Simulation summary

Task: estimate the r2SCAN ΔSCF result for a Zn atom (neighbours O at 1.99, 1.99 and 2.00 Å; H at 1.59 Å; nearest metal Zn at 2.69 Å; 1.59 Å from the defect) at an O vacancy holding two H (charge 0; as two H on metals; the missing O was bonded to 1 Ga and 3 Zn; nearest metals Zn at 1.7 Å, Zn at 1.9 Å, Zn at 2.5 Å, Ga at 3.1 Å and In at 3.4 Å) in amorphous InGaZnO$_4$ (a-InGaZnO$_4$) (remark: not checked against measurements; a learned potential made the glass).
Answer: core-electron binding energy shift ΔCEBE of Zn 2p from the Zn mean in the defect-free film 0.19 eV